Compound	Symmetry	Case	Theory	Remark	Result
α-Al2O3	R-3c	Cl on O's site next to Si on Al's site, in its lowest form at each charge	hybrid DFT (HSE06)	the supercell may bias an open shell's anisotropy; not checked against measurements	change in formation energy at a hydrostatic volume change of -1.5% (charge -1, Fermi level at the valence band top) 546 meV; change in formation energy at a hydrostatic volume change of +1.5% (charge -1, Fermi level at the valence band top) -541 meV; change in formation energy at -2% biaxial strain in the (001) plane (charge -1, Fermi level at the valence band top) 1241 meV; change in formation energy at +2% biaxial strain in the (001) plane (charge -1, Fermi level at the valence band top) -1469 meV; change in formation energy at -1% strain under uniaxial stress along [100] in the most favourable orientation (charge -1, Fermi level at the valence band top) 155 meV; change in formation energy at +1% strain under uniaxial stress along [100] in the most favourable orientation (charge -1, Fermi level at the valence band top) -328 meV
gallium nitride (GaN)	-	Fe at the Ga position paired with B at the Ga position, charge-state-specific ground-state geometry	hybrid DFT (HSE06)	not checked against measurements	change in formation energy at a hydrostatic volume change of -1.5% (charge -1, Fermi level at the valence band top) -203 meV; change in formation energy at a hydrostatic volume change of +1.5% (charge -1, Fermi level at the valence band top) 192 meV; change in formation energy at -2% biaxial strain in the (001) plane (charge -1, Fermi level at the valence band top) -484 meV; change in formation energy at +2% biaxial strain in the (001) plane (charge -1, Fermi level at the valence band top) 262 meV; change in formation energy at -1% strain under uniaxial stress along [100] in the most favourable orientation (charge -1, Fermi level at the valence band top) -131 meV; change in formation energy at +1% strain under uniaxial stress along [100] in the most favourable orientation (charge -1, Fermi level at the valence band top) 11 meV
monoclinic HfO$_2$	#14	Cu interstitial defect paired with Sc at the Hf position, charge-state-specific ground-state geometry	hybrid DFT (HSE06)	the supercell may bias an open shell's anisotropy; not checked against measurements	change in formation energy at a hydrostatic volume change of -1.5% (charge +1, Fermi level at the valence band top) 102 meV; change in formation energy at a hydrostatic volume change of +1.5% (charge +1, Fermi level at the valence band top) -112 meV; change in formation energy at -2% biaxial strain in the (001) plane (charge +1, Fermi level at the valence band top) 204 meV; change in formation energy at +2% biaxial strain in the (001) plane (charge +1, Fermi level at the valence band top) -222 meV; change in formation energy at -1% strain under uniaxial stress along [100] (charge +1, Fermi level at the valence band top) 52 meV; change in formation energy at +1% strain under uniaxial stress along [100] (charge +1, Fermi level at the valence band top) -54 meV
wurtzite AlN	P63mc	B on Al's site next to Y on Al's site, in its lowest form at each charge	hybrid DFT (HSE06)	not checked against measurements	change in formation energy at a hydrostatic volume change of -1.5% (charge 0) 110 meV; change in formation energy at a hydrostatic volume change of +1.5% (charge 0) -112 meV; change in formation energy at +2% biaxial strain in the (001) plane (charge 0) -534 meV; change in formation energy at -1% strain under uniaxial stress along [100] in the most favourable orientation (charge 0) -13 meV; change in formation energy at +1% strain under uniaxial stress along [100] in the most favourable orientation (charge 0) -143 meV
cadmium telluride (CdTe)	-	H interstitial defect paired with a Cd vacancy defect, charge-state-specific ground-state geometry	hybrid DFT (HSE06)	not checked against measurements	change in formation energy at a hydrostatic volume change of -1.5% (charge +1, Fermi level at the valence band top) 38 meV; change in formation energy at a hydrostatic volume change of +1.5% (charge +1, Fermi level at the valence band top) -55 meV; change in formation energy at -2% biaxial strain in the (001) plane in the most favourable orientation (charge +1, Fermi level at the valence band top) -45 meV; change in formation energy at +2% biaxial strain in the (001) plane in the most favourable orientation (charge +1, Fermi level at the valence band top) -28 meV; change in formation energy at -1% strain under uniaxial stress along [110] in the most favourable orientation (charge +1, Fermi level at the valence band top) 8 meV; change in formation energy at +1% strain under uniaxial stress along [110] in the most favourable orientation (charge +1, Fermi level at the valence band top) -8 meV
Ge	-	N-vacancy complex, charge-state-specific ground-state geometry	hybrid DFT (HSE06)	the spin is unsure	change in formation energy at a hydrostatic volume change of -1.5% (charge -1, Fermi level at the valence band top) -243 meV; change in formation energy at a hydrostatic volume change of +1.5% (charge -1, Fermi level at the valence band top) 216 meV; change in formation energy at -2% biaxial strain in the (001) plane in the most favourable orientation (charge -1, Fermi level at the valence band top) -591 meV; change in formation energy at +2% biaxial strain in the (001) plane in the most favourable orientation (charge -1, Fermi level at the valence band top) 137 meV; change in formation energy at -1% strain under uniaxial stress along [110] in the most favourable orientation (charge -1, Fermi level at the valence band top) -246 meV; change in formation energy at +1% strain under uniaxial stress along [110] in the most favourable orientation (charge -1, Fermi level at the valence band top) -22 meV
cubic Y$_2$O$_3$	-	Ge at the Y position paired with F at the O position, charge-state-specific ground-state geometry	hybrid DFT (HSE06)	the supercell may bias an open shell's anisotropy; not checked against measurements	change in formation energy at a hydrostatic volume change of -1.5% (charge -1, Fermi level at the valence band top) 105 meV; change in formation energy at a hydrostatic volume change of +1.5% (charge -1, Fermi level at the valence band top) -113 meV; change in formation energy at -2% biaxial strain in the (001) plane in the most favourable orientation (charge -1, Fermi level at the valence band top) 35 meV; change in formation energy at +2% biaxial strain in the (001) plane in the most favourable orientation (charge -1, Fermi level at the valence band top) -292 meV; change in formation energy at -1% strain under uniaxial stress along [110] in the most favourable orientation (charge -1, Fermi level at the valence band top) -24 meV; change in formation energy at +1% strain under uniaxial stress along [110] in the most favourable orientation (charge -1, Fermi level at the valence band top) -71 meV
alpha-quartz SiO2	P3221	Ga on Si's site next to Mg on Si's site, in its lowest form at each charge	hybrid DFT (HSE06)	depends on the cell's size; not checked against measurements	change in formation energy at a hydrostatic volume change of -1.5% (charge -1, Fermi level at the valence band top) 108 meV; change in formation energy at a hydrostatic volume change of +1.5% (charge -1, Fermi level at the valence band top) -112 meV; change in formation energy at -2% biaxial strain in the (001) plane (charge -1, Fermi level at the valence band top) 371 meV; change in formation energy at +2% biaxial strain in the (001) plane (charge -1, Fermi level at the valence band top) -414 meV; change in formation energy at -1% strain under uniaxial stress along [100] in the most favourable orientation (charge -1, Fermi level at the valence band top) 42 meV; change in formation energy at +1% strain under uniaxial stress along [100] in the most favourable orientation (charge -1, Fermi level at the valence band top) -139 meV
zircon-type ZrSiO$_4$	-	P at the Si position paired with Al at the Si position, charge-state-specific ground-state geometry	hybrid DFT (HSE06)	the supercell may bias an open shell's anisotropy; not checked against measurements	change in formation energy at a hydrostatic volume change of -1.5% (charge +1, Fermi level at the valence band top) 75 meV; change in formation energy at a hydrostatic volume change of +1.5% (charge +1, Fermi level at the valence band top) -75 meV; change in formation energy at -2% biaxial strain in the (001) plane (charge +1, Fermi level at the valence band top) 97 meV; change in formation energy at +2% biaxial strain in the (001) plane (charge +1, Fermi level at the valence band top) -83 meV; change in formation energy at -1% strain under uniaxial stress along [100] in the most favourable orientation (charge +1, Fermi level at the valence band top) -12 meV; change in formation energy at +1% strain under uniaxial stress along [100] in the most favourable orientation (charge +1, Fermi level at the valence band top) -57 meV
beta-Ga$_2$O$_3$	-	Zn at the Ga position paired with Mg at the Ga position, charge-state-specific ground-state geometry	hybrid DFT (HSE06)	the supercell may bias an open shell's anisotropy; not checked against measurements	change in formation energy at a hydrostatic volume change of -1.5% (charge -1, Fermi level at the valence band top) 116 meV; change in formation energy at a hydrostatic volume change of +1.5% (charge -1, Fermi level at the valence band top) -119 meV; change in formation energy at -2% biaxial strain in the (001) plane (charge -1, Fermi level at the valence band top) 229 meV; change in formation energy at +2% biaxial strain in the (001) plane (charge -1, Fermi level at the valence band top) -416 meV; change in formation energy at -1% strain under uniaxial stress along [100] (charge -1, Fermi level at the valence band top) 49 meV; change in formation energy at +1% strain under uniaxial stress along [100] (charge -1, Fermi level at the valence band top) -55 meV
rutile SnO$_2$	#136	Co at the Sn position, charge-state-specific ground-state geometry	hybrid DFT (HSE06)	the supercell may bias an open shell's anisotropy; not checked against measurements	change in formation energy at a hydrostatic volume change of -1.5% (charge -1, Fermi level at the valence band top) -76 meV; change in formation energy at a hydrostatic volume change of +1.5% (charge -1, Fermi level at the valence band top) 69 meV; change in formation energy at -2% biaxial strain in the (001) plane (charge -1, Fermi level at the valence band top) -120 meV; change in formation energy at +2% biaxial strain in the (001) plane (charge -1, Fermi level at the valence band top) 83 meV; change in formation energy at -1% strain under uniaxial stress along [100] (charge -1, Fermi level at the valence band top) -8 meV; change in formation energy at +1% strain under uniaxial stress along [100] (charge -1, Fermi level at the valence band top) 12 meV
zinc telluride (ZnTe)	-	Zn vacancy defect, charge-state-specific ground-state geometry	hybrid DFT (HSE06)	not checked against measurements	change in formation energy at a hydrostatic volume change of -1.5% (charge -2, Fermi level at the valence band top) -84 meV; change in formation energy at a hydrostatic volume change of +1.5% (charge -2, Fermi level at the valence band top) 69 meV; change in formation energy at -2% biaxial strain in the (001) plane in the most favourable orientation (charge -2, Fermi level at the valence band top) -236 meV; change in formation energy at +2% biaxial strain in the (001) plane in the most favourable orientation (charge -2, Fermi level at the valence band top) -123 meV; change in formation energy at -1% strain under uniaxial stress along [110] in the most favourable orientation (charge -2, Fermi level at the valence band top) -122 meV; change in formation energy at +1% strain under uniaxial stress along [110] in the most favourable orientation (charge -2, Fermi level at the valence band top) -29 meV